First-principles data

ωB97X-D3(BJ) predicts that gaseous LaCl3⁺ (doublet, cation of: lanthanum trichloride) has a harmonic vibrational frequency of mode 1 of 6 (ascending order) of 50 1/cm, a harmonic vibrational frequency of mode 2 of 6 (ascending order) of 60 1/cm, a harmonic vibrational frequency of mode 3 of 6 (ascending order) of 217 1/cm, a harmonic vibrational frequency of mode 4 of 6 (ascending order) of 235 1/cm, a harmonic vibrational frequency of mode 5 of 6 (ascending order) of 339 1/cm and a harmonic vibrational frequency of mode 6 of 6 (ascending order) of 393 1/cm.
PBEsol at r2SCAN's lattice gives interstitial C in diamond cubic silicon (charge 0, C2v symmetry, local vibrational mode: the 2nd highest of 2, mainly a stretch of Si-C) a harmonic frequency calculated in the 64-atom host supercell with one k-point of 893 1/cm.
r2SCAN+rVV10 predicts that the band of the bend of OH bonded to two Hf (the lower in wavenumber of 2 such; 2 modes per cell) at the reacting site before the step OH* + EtSH → SEt* + H2O on hydroxylated (-111) surface of monoclinic HfO2 with 2.3 terminal OH/nm² and 2.3 bridging OH/nm² (cell area 1.3 nm²) (remark: such values missed their lab check in r2SCAN+rVV10) has a harmonic freq. (intensity-weighted avg.) of 936 1/cm and a harmonic band position after H → D exchange of 679 1/cm.
rev-vdW-DF2 predicts that the band of the N-H stretch of weakly hydrogen-bonded NH bonded to two Si (one mode per cell) on amorphous Si3N4 with 4.3 F and 4.3 NH per nm² (cell area 1.2 nm²) (remark: such values missed their lab check in r2SCAN+rVV10; one small patch, and a learned potential made the glass) has a band position (harmonic approximation) of 3435 1/cm.
PBEsol at r2SCAN's lattice gives the complex formed by a N-on-O antisite and an O-on-N antisite in sinoite (disilicon dinitride oxide) (charge 0, C1 symmetry, local vibrational mode: the highest of 2, an asymmetric Si-N-Si stretch) (remark: its lab check passed, but had no case like this) a harmonic wavenumber ν̃ of 1321 1/cm.
GGA-PBEsol predicts that the band of the antisymmetric Al-N stretch of NH bonded to three Al (mixed with the skeletal bend at NH bonded to three Al; skeletal bend at Al bonded to four N; 9 modes per cell) on (NH2 + H)/AlN(10-10) at full coverage (one NH2 atop each surface Al, one H atop each surface N) (cell area 0.9 nm²) has a harmonic freq. (intensity-weighted avg.) of 645 1/cm.
rev-vdW-DF2 predicts that the band of the antisymmetric C-H stretch of CH3 bonded to Si (4 modes per cell) at the reacting site after the step O-H* + SiMe3Cl → O-SiMe2Cl* + CH4 on a-SiO2 with 4.1 surface OH sites per nm² (cell area 1.5 nm²) (remark: such values missed their lab check in r2SCAN+rVV10; one small patch, and a learned potential made the glass; the product may have lower forms) has a harmonic freq. (intensity-weighted avg.) of 3027 1/cm.
GGA-PBEsol gives the complex formed by C incorporated on the S sublattice and Ti incorporated on the Mo sublattice in 2H-molybdenum disulphide (2H polytype, at the measured lattice, charge -1, Cs symmetry, local vibrational mode: the 2nd highest of 3) a harmonic wavenumber ν̃ of 621 1/cm.
ωB97X-D3(BJ) predicts that gaseous PF3⁺ (doublet, cation of: phosphorus trifluoride) has a harmonic vibrational frequency of mode 1 of 6 (ascending order) of 338 1/cm, a harmonic vibrational frequency of mode 2 of 6 (ascending order) of 340 1/cm, a harmonic vibrational frequency of mode 3 of 6 (ascending order) of 461 1/cm, a harmonic vibrational frequency of mode 4 of 6 (ascending order) of 947 1/cm, a harmonic vibrational frequency of mode 5 of 6 (ascending order) of 1105 1/cm and a harmonic vibrational frequency of mode 6 of 6 (ascending order) of 1105 1/cm.
GGA-PBEsol predicts that the band of the O-H stretch of OH bonded to Ga (one mode per cell) at the reacting site after the step H2O(g) → OH* + H* (at two bonded surface atoms (bare Ga and bare N)) on clean GaN(10-10) (cell area 1.3 nm²) (remark: the product may have lower forms) has a band position (harmonic approximation) of 3618 1/cm.
HSE06 at r2SCAN's lattice predicts that the complex formed by O incorporated on the As sublattice and Si incorporated on the Al sublattice in zinc-blende aluminum arsenide (charge +1, C3v symmetry, local vibrational mode: the 3rd highest of 5, in a phonon gap) (remark: its lab check passed, but had no case like this) has a harmonic frequency calculated in the 64-atom host supercell with one k-point of 269 1/cm.
RPBE at r2SCAN's lattice predicts that the complex formed by Al incorporated on the Zr sublattice and interstitial H in monoclinic HZO (HfZrO4) (Pc) (polar orthorhombic phase, Hf and Zr in alternate (001) planes, charge -2, C1 symmetry, local vibrational mode: the 3rd highest of 3) has a harmonic frequency calculated in the 96-atom host supercell with one k-point of 1077 1/cm.
r²SCAN gives interstitial H in zinc-blende cadmium telluride (F-43m) (charge +1, C3v symmetry, local vibrational mode: the 2nd highest of 2, a bend or wag of H across its bond to Te, 2-fold degenerate) a harmonic wavenumber ν̃ of 316 1/cm, a harmonic frequency calculated in the 64-atom host supercell with one k-point of 316 1/cm and a harmonic frequency with the defect's H replaced by D of 228 1/cm.
HSE06 at r2SCAN's lattice gives interstitial N in bixbyite In2O3 (Ia-3) (charge +2, C1 symmetry, local vibrational mode: the 3rd highest of 3, mostly of atoms other than the defect's N) (remark: its lab check passed, but had no case like this) a harmonic wavenumber ν̃ of 775 1/cm.
GGA-PBEsol predicts that the band of the O-H stretch of OH bonded to Al (one mode per cell) at the reacting site before the step O-H* + SiMe3(NMe2) → O-SiMe3* + HNMe2 on a-Al2O3 with 7.2 surface OH sites per nm² (cell area 1.1 nm²) (remark: such values missed their lab check in r2SCAN+rVV10; one small patch, and a learned potential made the glass) has a band position (harmonic approximation) of 3791 1/cm.
ωB97X-D3(BJ) predicts that gaseous InI3⁺ (doublet, cation of: indium triiodide) has a harmonic vibrational frequency of mode 1 of 6 (ascending order) of 38 1/cm, a harmonic vibrational frequency of mode 2 of 6 (ascending order) of 57 1/cm, a harmonic vibrational frequency of mode 3 of 6 (ascending order) of 92 1/cm, a harmonic vibrational frequency of mode 4 of 6 (ascending order) of 163 1/cm, a harmonic vibrational frequency of mode 5 of 6 (ascending order) of 172 1/cm and a harmonic vibrational frequency of mode 6 of 6 (ascending order) of 304 1/cm.
ωB97X-D3(BJ) gives gaseous Ge(SH)⁺ (singlet, cation of: (sulfanyl)germanium) a harmonic vibrational frequency of mode 1 of 3 (ascending order) of 473 1/cm, a harmonic vibrational frequency of mode 2 of 3 (ascending order) of 584 1/cm and a harmonic vibrational frequency of mode 3 of 3 (ascending order) of 2650 1/cm.
ωB97X-D3(BJ) gives gaseous AlOBr⁺ (doublet, cation of: bromooxoaluminium) a harmonic vibrational frequency of mode 1 of 4 (ascending order) of 144 1/cm, a harmonic vibrational frequency of mode 2 of 4 (ascending order) of 153 1/cm, a harmonic vibrational frequency of mode 3 of 4 (ascending order) of 426 1/cm and a harmonic vibrational frequency of mode 4 of 4 (ascending order) of 935 1/cm.
r²SCAN predicts that the complex formed by Si incorporated on the As sublattice and interstitial H in zinc-blende gallium(III) arsenide (charge 0, nearly C3v symmetry, local vibrational mode: the 3rd highest of 6, mainly a stretch of Ga-Si) has a harmonic wavenumber ν̃ of 410 1/cm, a harmonic frequency calculated in the 64-atom host supercell with one k-point of 413 1/cm, a harmonic frequency with the defect's H replaced by D of 408 1/cm and a harmonic frequency with the defect's ²⁸Si replaced by ³⁰Si of 399 1/cm.
rev-vdW-DF2 gives the band of the umbrella of CH3 bonded to N (mixed with the antisymmetric deformation of CH3 bonded to N; 7 modes per cell) at the reacting site after the step Hf(NMe2)4 → Hf(NMe2)3* + NMe2* on pristine Ru(0001) slab (cell area 1.0 nm²) (remark: such values missed their lab check in r2SCAN+rVV10; the product may have lower forms) a harmonic freq. (intensity-weighted avg.) of 1396 1/cm.
r²SCAN predicts that the complex formed by interstitial C and interstitial C in 4H-silicon carbide (P63mc) (4H polytype, charge +2, Cs symmetry, local vibrational mode: the highest of 4, shared by the defect's C and C) has a harmonic wavenumber ν̃ of 1834 1/cm, a harmonic frequency with both ¹²C atoms of the defect replaced by ¹³C of 1770 1/cm and a harmonic wavenumber for ¹²C → ¹³C substitution at a site 1.36 Å from the C atom of the defect of 1828 1/cm.
ωB97X-D3(BJ) gives gaseous BBrI2⁻ (doublet, anion of: bromodiiodoborane) a harmonic vibrational frequency of mode 1 of 6 (ascending order) of 95 1/cm, a harmonic vibrational frequency of mode 2 of 6 (ascending order) of 109 1/cm, a harmonic vibrational frequency of mode 3 of 6 (ascending order) of 163 1/cm, a harmonic vibrational frequency of mode 4 of 6 (ascending order) of 351 1/cm, a harmonic vibrational frequency of mode 5 of 6 (ascending order) of 582 1/cm and a harmonic vibrational frequency of mode 6 of 6 (ascending order) of 632 1/cm.
ωB97X-D3(BJ) predicts that gaseous HfOI⁻ (singlet, anion of: iodooxohafnium) has a harmonic vibrational frequency of mode 1 of 3 (ascending order) of 102 1/cm, a harmonic vibrational frequency of mode 2 of 3 (ascending order) of 168 1/cm and a harmonic vibrational frequency of mode 3 of 3 (ascending order) of 918 1/cm.
ωB97X-D3(BJ) gives gaseous FeCl2⁺ (sextet, cation of: iron dichloride) a harmonic vibrational frequency of mode 1 of 3 (ascending order) of 76 1/cm, a harmonic vibrational frequency of mode 2 of 3 (ascending order) of 449 1/cm and a harmonic vibrational frequency of mode 3 of 3 (ascending order) of 586 1/cm.